vdW-DF-cx predicts that Ca2LaTaO6 [R-3] (-0.8% biaxial strain in the (0001) plane) has a calculated band gap of 3.95 eV.

PBEsol predicts that Al$_{6}$P$_{5}$As [P$\bar{4}$m2, #115] (under uniaxial strain of -1.6% in the [001] direction) has a softest optical mode frequency at q = 0 (negative if unstable) of 77.10 cm-1, a lattice thermal conductivity at 300 K, averaged over x, y and z of 41.62 W/m·K, a κ$_{L}$ (⊥ c, 300 K) of 47.99 W/m·K, a lattice thermal conductivity in the c direction at 300 K of 28.88 W/m·K and a mean κ$_{lat}$ of the monoisotopic crystal at T = 300 K of 41.62 W/m·K.

r2SCAN gives cesium zinc oxide (Cs$_{2}$ZnO$_{2}$) [I4/mmm, #139] a V/N of 27.0 Å3/atom.

optB88-vdW predicts that the Cu-Zn compound Cu$_{3}$Zn [P$\bar{6}$m2, #187] has a ΔH$_{f}$ of -0.06 eV atom⁻¹. In the lab, Cu3Zn (phase not stated) shows a formation enthalpy of -30.1 kJ/mol (298 K).

PBEsol gives BaCa4Mg [P4/mmm] a bulk resistivity at room temperature of 45.6 uOhm cm.

PET-OMat-S (machine-learned potential) gives the Y-Ru-Al compound YRuAl$_{2}$ [Cmcm, #63] a softest optical mode frequency at q = 0 (negative if unstable) of 91.37 cm-1.

r2SCAN predicts that the Co-Pt-Cu compound CoPtCu$_{10}$ [C2/m, #12] (at a pressure of 1.5 GPa) (remark: without LO-TO splitting) has a highest Γ-point phonon frequency of 264 cm-1.

revPBE0+SOC predicts that InGa6Sb7 [R3m] has a calculated min. direct gap of 0.817 eV.

r2SCAN predicts that the Zr-Pd-Au-Al compound Zr$_{3}$PdAu$_{5}$Al$_{3}$ [Imm2, #44] has a V/N of 17.8 Å3/atom.

PBEsol predicts that the Pt-Ir-Cu compound PtIr$_{2}$Cu$_{3}$ [P$\bar{6}$m2, #187] (+1.5% (0001) biaxial strain) has a density of states within about 0.2 eV of the Fermi energy of 1.182 states/eV per atom, an E$_{strain}$ of 9.324 meV per atom and a direction-averaged in-plane stress σ$_{ip}$ (positive for tension) of 6.986 GPa.

r2SCAN gives indium gallium aluminum phosphide (In$_{2}$Ga$_{4}$AlP$_{7}$) [Imm2, #44] (under uniaxial strain of -1% in the [100] direction) a static relative permittivity of 11.5.

SOGGA gives ErSF [P4/nmm, #129] (remark: not the ground state) a density of states within about 0.2 eV of the Fermi energy of 2.111 states/eV per atom, a spin polarization near the Fermi level of -93.77 % and a largest on-site spin moment of 2.729 Bohr magnetons.

PBEsol predicts that L12 TaRh3 [Pm-3m] (+1.2% uniaxial strain along [001]) has a softest optical mode frequency at q = 0 (negative if unstable) of 124.3 cm-1.

HSE06 gives the Ti-Zn-In compound Ti$_{3}$ZnIn$_{2}$ [P4/mmm, #123] a density of states within about 0.4 eV of the Fermi energy of 0.630 states/eV per atom.

r2SCAN predicts that ikunolite (Bi$_{4}$S$_{3}$) has a density of states within about 0.2 eV of the Fermi energy of 0.149 states/eV per atom.

r2SCAN gives the Ti-Ni-Au compound Ti$_{4}$NiAu [P4/mmm, #123] a ΔH$_{f}$ of -0.34 eV atom⁻¹.